Formula, Symmetry, Method, Result
TiTa3Ru4, #47, r²SCAN, shortest Ti–Ru bond length 2.65 Å; shortest Ta–Ru bond length 2.71 Å
Nb2MoB6, P6/mmm, r²SCAN, nearest-neighbour spacing d(B–B) 1.76 Å; shortest Mo–B bond length 2.43 Å; shortest Nb–B bond length 2.44 Å
Y2PdSn, Amm2, r²SCAN, shortest Pd–Sn bond length 2.89 Å; shortest Y–Pd bond length 3.04 Å
FeGe2O4, #74, r2SCAN+U, shortest Ge–O bond length 1.85 Å; shortest Fe–O bond length 2.03 Å